wolfram in Im-3m, P–vacancy complex, vacancies in equilibrium, under 1 bar of P2, if no compound forms / r2SCAN (remark: not checked against measurements) / log10 of the solubility in P atoms per host atom (100 °C): -10.5 / log10 of the solubility in P atoms per host atom (400 °C): -7.4 / log10 of the solubility in P atoms per host atom (800 °C): -6.0
scandium trialuminide in Pm-3m, P interstitial (P_i), under 1 bar each of PH3 and H2, if no compound forms / r2SCAN (remark: not checked against measurements) / log10 of the solubility in P atoms per host atom (100 °C): -23.5 / log10 of the solubility in P atoms per host atom (400 °C): -12.6 / log10 of the solubility in P atoms per host atom (800 °C): -7.3
Mo in Im-3m, P trapped at a vacancy, vacancies in equilibrium, under 1 bar of P2, if no compound forms / RPBE on rescaled r²SCAN geometries (remark: not checked against measurements; beyond the dilute limit, so only a formal value) / log10 of the solubility in P atoms per host atom (100 °C): 3.9 / log10 of the solubility in P atoms per host atom (400 °C): 0.5 / log10 of the solubility in P atoms per host atom (800 °C): -1.1
metallic rhodium in Fm-3m, P interstitial (P_i), under 1 bar of P2, if no compound forms / RPBE on rescaled r²SCAN geometries (remark: not checked against measurements) / log10 of the solubility in P atoms per host atom (100 °C): -3.7 / log10 of the solubility in P atoms per host atom (400 °C): -4.3 / log10 of the solubility in P atoms per host atom (800 °C): -4.6
iridium in Fm-3m, P–vacancy complex, vacancies in equilibrium, under 1 bar of P2, if no compound forms / r²SCAN+rVV10 on rescaled r²SCAN geometries (remark: not checked against measurements) / log10 of the solubility in P atoms per host atom (100 °C): -5.4 / log10 of the solubility in P atoms per host atom (400 °C): -4.3 / log10 of the solubility in P atoms per host atom (800 °C): -3.7